Calculated properties

CF₂Sc₂ (space group R3̄m) by r2SCAN+rVV10 shifted to the HSE06 gap → theoretical absorption threshold measured from the band-gap energy 0.51 eV, photon energy hν at the 10 per micron onset of direct absorption 2.36 eV, direct absorption coefficient at 589 nm 0.00 per μm, photovoltaic efficiency limit of a 0.5 μm film from direct optical transitions 11.7 %
KO₉PtS₂ (space group P1̄) by DFT-r2SCAN → D(EF) 0.22 per eV per atom
Na₃PaTe₆V₂ (space group C2/m) by r2SCAN+rVV10 → Pa local moment 0.50 μB, V local moment 2.55 μB
MgZr2Ag (space group P4mm) by DFT-r2SCAN (remark: metallic, and in good metals electrons carry most of the heat) → bulk-to-shear modulus ratio 2.09, longitudinal sound velocity 4.56 km s⁻¹, transverse wave speed cT 2.46 km s⁻¹, mean sound velocity vm 2.75 km s⁻¹, ΘD 296 K, minimum lattice contribution to the thermal conductivity 0.69 W/(m·K)
AsCu₂PSi₂Zr₂ (space group P4mm) by DFT-r2SCAN → shear elastic modulus 89.2 GPa, E 220 GPa, Poisson coefficient 0.24, calculated density 6.24 g/cm3, B 138 GPa, universal anisotropy index (5G_V/GR + KV/KR − 6) 0.16
TaW₅ (space group C2/m) by DFT-r2SCAN → occupation n_5d per Ta atom 4.0, Ta 5d-band center vs. EF (occupied states) -2.69 eV, occupation n_5d per W atom 4.9, W 5d-band center vs. EF (occupied states) -2.90 eV
C₂H₁₂B₂N₂ (space group P2₁/c) by r2SCAN+rVV10 → first-neighbor distance r(H–N) 1.02 Å, first-neighbor distance r(C–H) 1.09 Å, first-neighbor distance r(H–B) 1.22 Å
AgF₆SrZn (space group C2/c) by r2SCAN shifted to the HSE06 gap → principal refractive index at 589 nm (axis inclined 40° to c) 1.47, refractive index at 589 nm in a direction 42° from the a axis 1.57, refractive index n along [010] at λ = 589 nm 1.64
BrCuP₄S₃ (space group P1̄) by r2SCAN+rVV10 → m*h (4° off [110]) 1.2 m₀, mh at 19° to [100] 1.7 m₀
Al₂CoFe (space group Pmma) by r2SCAN+SOC → magneto-crystalline anisotropy energy density K_MCA 0.78 MJ/m³, magnetocrystalline anisotropy energy 0.12 meV per magnetic atom
La₂Mg₉Sr (space group R3̄m) by DFT-r2SCAN (remark: metallic, and in good metals electrons carry most of the heat) → bulk-to-shear modulus ratio 1.83, longitudinal sound velocity 4.53 km s⁻¹, transverse wave speed cT 2.55 km s⁻¹, mean sound velocity vm 2.83 km s⁻¹, ΘD 277 K, minimum lattice contribution to the thermal conductivity 0.58 W/(m·K)
AlAu₂Zn (space group C2/m) by DFT-r2SCAN → Vzz(Zn) -0.39 ×10²¹ V/m², zinc electric field gradient (EFG) asymmetry parameter 0.68, Zn quadrupolar coupling constant CQ (absolute value) 1.14 MHz, highest nuclear quadrupole resonance frequency of zinc 0.319 MHz, Vzz(Al) -0.27 ×10²¹ V/m², aluminum electric field gradient (EFG) asymmetry parameter 0.98
Ti5MnFe4 (space group P4/mmm) by DFT-r2SCAN → shear elastic modulus 102 GPa, E 257 GPa, Poisson coefficient 0.26, calculated density 6.73 g/cm3, B 176 GPa, universal anisotropy index (5G_V/GR + KV/KR − 6) 0.37
EuLuF5 (space group C2/c) by DFT-HSE06 → theoretical Eg^dir 3.62 eV
Cs3Ge2I7 (space group I4/mmm) by r2SCAN+rVV10 → first-neighbor distance r(Ge–I) 2.94 Å, first-neighbor distance r(Cs–I) 3.81 Å
C13H15Cl2NO (space group P21) by r2SCAN+rVV10 → occupation n_2p per C atom 2.8, band center ε_2p − E_VBM of occupied C states -4.43 eV, occupation n_1s per H atom 0.7, band center ε_1s − E_VBM of occupied H states -5.28 eV, occupation n_2p per O atom 4.7, band center ε_2p − E_VBM of occupied O states -2.85 eV